Within LAK on r2SCAN geometries, heavily arsenic-doped silicon (Fd-3m, 3.12% of sites substituted, 1.5×10²¹ cm⁻³) (periodic array of neutral dopants, at the undoped r2SCAN lattice, no spin-orbit coupling) (remark: not checked against measurements) is found to have an EF relative to the CB edge (undoped host, equal number of excess electrons, jellium countercharge) of 0.341 eV.
InGaZnO4 (R3m) containing 3.1×10²¹ cm⁻³ of Al_Zn defects (25% of Zn sites) (crystal with Ga and Zn in separate layers, periodic array of neutral dopants, at the undoped r2SCAN lattice, no spin-orbit coupling) was studied in r²SCAN (remark: not checked against measurements), where its EF relative to the CB edge (undoped host, equal number of excess electrons, jellium countercharge) equals 1.997 eV.
Within TASK on r2SCAN geometries, InAs (F-43m) with Se replacing 1.56% of the As atoms (2.8×10²⁰ cm⁻³) (periodic array of neutral dopants, at the undoped r2SCAN+rVV10 lattice, no spin-orbit coupling) (remark: not checked against measurements; the sampled k-points may miss some valleys) is found to have an EF relative to the CB edge of 1.134 eV.
In2O3:Si (Ia-3, [Si] = 9.5×10²⁰ cm⁻³, 3.12% of In sites) (periodic array of neutral dopants, site beside 6 O, at the undoped r2SCAN lattice, site symmetry -3, no spin-orbit coupling) was studied in TASK on r2SCAN geometries (remark: not checked against measurements; another form is close in energy, and other methods may prefer it), where its Fermi level relative to the conduction band minimum in the rigid-band model of the undoped host with the same number of electrons equals 1.110 eV and its Fermi-level DOS of the undoped crystal in the rigid-band approximation (RBA) at the same electron density n equals 1.6e+21 per eV per cm³.
diamond-structure Si (Fd-3m) in which Bi replaces 1.56% of the atoms (N_Bi = 7.7×10²⁰ cm⁻³) (periodic array of neutral dopants, at the undoped r2SCAN lattice, no spin-orbit coupling) was studied in HSE06 on r2SCAN geometries (remark: not checked against measurements), where its EF relative to the CB edge (undoped host, equal number of excess electrons, jellium countercharge) equals 0.245 eV.
bismuth-doped Si3Ge (P-4m2) containing 7.5×10²⁰ cm⁻³ of substitutional Bi_Si (2.08% of that sublattice) (ordered alloy, periodic array of neutral dopants, site beside 2 Si and 2 Ge, at the undoped r2SCAN lattice, site symmetry mm2, no spin-orbit coupling) was studied in r²SCAN (remark: not checked against measurements; another form is close in energy, and other methods may prefer it; the sampled k-points may miss some valleys), where its EF relative to the CB edge (undoped host, equal number of excess electrons, jellium countercharge) equals 0.397 eV.
Within TASK on r2SCAN geometries, S-substituted GaN (P63mc, N-site dopant fraction 2.08%, dopant density 9.2×10²⁰ cm⁻³) (periodic array of neutral dopants, at the undoped r2SCAN lattice, no spin-orbit coupling) (remark: not checked against measurements) is found to have a Fermi level relative to the conduction band minimum in the rigid-band model of the undoped host with the same number of electrons of 1.155 eV and a Fermi-level DOS of the undoped crystal in the rigid-band approximation (RBA) at the same electron density n of 1.6e+21 per eV per cm³.
Within TASK on r2SCAN geometries, In2O3 (Ia-3) with F on 4.17% of the O sites (1.9×10²¹ cm⁻³) (periodic array of neutral dopants, at the undoped r2SCAN lattice, no spin-orbit coupling) (remark: not checked against measurements) is found to have an EF relative to the CB edge of 1.596 eV.